Computed values

| Crystal | Space group | Case | Functional | Remark | Result |
|---|---|---|---|---|---|
| Zr/Pd(111) (single adatom, B step, triangular microfacet) | - | - | RPBE | the adatom is metastable, as it's lower once it enters or rearranges the surface; the slab's magnetism may be an artefact | ΔE(terrace → step foot) -1.151 eV |
| diamond cubic Si | Fd-3m | Au on Si's site next to interstitial C, in its lowest form at each charge | HSE06 hybrid DFT | the spin is unsure | relaxation volume in charge state 0 7.0 Å3; lower bound over defect orientations of the formation energy change per unit tensile biaxial strain in the (001) plane, defect charge 0 -132 meV/%; maximum dE_f/dε over defect orientations for biaxial tensile strain in the (001) plane, charge state 0 103 meV/%; strain derivative of the defect formation energy for uniaxial stress along [110] (tensile strain positive), charge state 0, minimum over defect orientations -108 meV/%; maximum ∂E<sub>form</sub>/∂ε over orientations, uniaxial tension along [110] with lateral relaxation, charge state 0 97 meV/% |
| MgO | Fm-3m | Sc on Mg's site next to a vacancy of Mg, in its lowest form at each charge | HSE06 hybrid DFT | the supercell may bias an open shell's anisotropy; not checked against measurements | algebraically smallest eigenvalue of P<sub>ij</sub>, the elastic dipole tensor, in the +1 charge state with E<sub>F</sub> at the valence-band edge (positive if the crystal expands) 4.8 eV; elastic dipole tensor, middle principal component, q = +1, E<sub>F</sub> at VBM, positive if the defect expands the lattice 5.8 eV; maximum eigenvalue of the elastic dipole tensor P<sub>ij</sub> for q = +1 and E<sub>F</sub> = E<sub>VBM</sub> (positive = expansive) 6.5 eV |
| reaction Rh(Me-amd)(CO)<sub>2</sub>* → Rh(CH<sub>3</sub>NC(CH<sub>3</sub>)NCH<sub>2</sub>)(CO)<sub>2</sub>* + H* on Rh(111) precovered with 10.2 Si per nm² | - | 1.57 nm² cell, Me-amd: N,N'-dimethylacetamidinate | harmonic transition-state theory on optB88-vdW//rev-vdW-DF2 | the same calculation in rev-vdW-DF2 missed its lab check on clean surfaces' barriers; the surface itself rearranges; may be too fast, as any rise to the separated fragments isn't counted | base-10 logarithm of the forward reaction rate constant in s⁻¹ at 200 °C -0.5; base-10 logarithm of the forward reaction rate constant in s⁻¹ at 300 °C 1.8; base-10 logarithm of the forward reaction rate constant in s⁻¹ at 400 °C 3.5 |